## rhombohedral Mg₄Hg₃Se₃Te₄ in R3m
HSE06 results
calculated smallest valence-to-conduction band gap at the same k-point: 0.931 eV

## trigonal lithium hexafluorostannate in P312
SCAN results
calculated smallest valence-to-conduction band gap at the same k-point: 6.098 eV

## rhombohedral tristrontium dibismuthide in R3̄c
r2SCAN results
calculated smallest valence-to-conduction band gap at the same k-point: 0.967 eV

## trigonal PbZn₅S₅Se in P3m1
RS-DDH results
calculated smallest valence-to-conduction band gap at the same k-point: 2.190 eV